Simulation summary

When the (100) surface plane of Ru-Rh compound RuRh5 [C2/m, No. 12] (11.3 Å film) is calculated with DFT (PBEsol), the DOS within ~0.2 eV of EF is 1.251 states/eV per atom. We ran hybrid DFT (HSE06) on AlIn2PAs2 [Cm, No. 8] (remark: doubtful: the result may owe much to the strain of another method's geometry) and found that its theoretical bandgap is 1.75 eV.